First-principles data

A C atom (bonded to 3 H and Zn; one of 2 alike) of intact adsorbed ZnMe2 on hydroxylated α-Al2O3(0001) surface with 15.3 bridging OH groups per nm² (coverage 0.73 per nm²) was studied in HSE06 ΔSCF on r2SCAN+rVV10 geometries (remark: its lab check passed, but had no case like this), where its carbon 1s ionisation energy referred to the adsorbate-free surface's vacuum level after calibration against a single measured line equals 287.92 eV.